DFT results

At the optB86b-vdW level, Ru2B3 in P63/mmc shows a DOS within ~0.4 eV of EF of 0.220 states/eV per atom.
According to DFT (r2SCAN), the neutral sulfur vacancy (next to 2 Cd and 4 Mg) in Cd2Mg2S3Te in Cmmm, no. 65 (32-atom simulation cell) has a DOS within ~0.4 eV of EF of 0.105 states/eV per atom.
At the mBEEF level, a neutral Fe vacancy (site 2 of 3) in Hf6Fe5Ni in Immm (24-atom cell) shows a DOS within ~0.4 eV of EF of 0.541 states/eV per atom.
According to r2SCAN+D3(BJ)-ATM+SOC, Mg substituting for Al in Nb2AlC MAX phase in P63/mmc (25% Mg) has a DOS within ~0.4 eV of EF of 0.404 states/eV per atom.
At the DFT (PBEsol) level, copper at the silicon position in Hf5Si3 in P63/mcm, no. 193 (sublattice concentration 1/12) shows a DOS within ~0.4 eV of EF of 0.520 states/eV per atom.
At the HISS level, the neutral strontium vacancy in Au2CaSr2 in P4/mbm, no. 127 (40-atom simulation cell) shows a DOS within ~0.4 eV of EF of 0.487 states/eV per atom.
According to r2SCAN+SOC, copper at the gold position in AuMg2Rh in P4/mmm, no. 123 (sublattice concentration 1/8) has a DOS within ~0.4 eV of EF of 0.278 states/eV per atom.
At the DFT (r2SCAN) level, a neutral Mg vacancy in Mg2NiGa8 in P4/mmm (33-atom cell) shows a DOS within ~0.4 eV of EF of 0.333 states/eV per atom.
At the MS1 level, Pd3Al in Pm-3m shows a DOS within ~0.4 eV of EF of 0.705 states/eV per atom.
According to r2SCAN+rVV10, the neutral nickel vacancy in AuGa3Ni4 in P4/mmm, no. 123 (32-atom simulation cell) has a DOS within ~0.4 eV of EF of 0.465 states/eV per atom.
According to GAM, IrNb2Ta in P42/mmc, no. 131 has a DOS within ~0.4 eV of EF of 0.721 states/eV per atom.
At the DFT (r2SCAN) level, scandium at the calcium position (next to 4 Ag and 4 Zn) in Ag2Ca3Zn in P4/mmm, no. 123 (sublattice concentration 1/12) shows a DOS within ~0.4 eV of EF of 0.645 states/eV per atom.